Calculated properties

compound; space group; method; result
rhombohedral ZnBi2PbO6; R3; LDA; hole mass (harmonic mean over directions) 2.611 m_e
monoclinic ordered In0.5Ga0.25Al0.25N; Cm; AM05; electron effective mass 0.10 m_e